First-principles data

the Cl_Se defect in freestanding single-layer 2H-WSe2 at +2% biaxial strain was studied in r2SCAN+rVV10, where its ground-state charge for electron chemical potential at midgap equals 1 e.